## bare θ-TaN(0001), ending in Ta, surface Ta atom (bonded to H and 3 N, and to C and Si of the adsorbate; 0.1 Å above the adsorbate-free surface's top heavy atom) beside reacted SiMe2(NMe2)2 (split into C4H12NSi (on Ta) and C2H6N (on Ta)), coverage 1.12 per nm²
r²SCAN ΔSCF on r²SCAN+rVV10 geometries results
remark: its lab check passed, but had no case like this; the surface is metastable, as it has a lower form; its calibration, in a metal, may not carry over; other products may be lower
E$_B$(Ta 4f7/2) (E$_F$ = 0, calibrated to one experimental line): 22.72 eV